{"formula": "cubic boron phosphide", "case": "arsenic-on-boron substitution, +1 charge state with 1 unpaired e⁻", "xc": "DFT (r2SCAN)", "displacement of As from the lattice site [Å]": 0.02}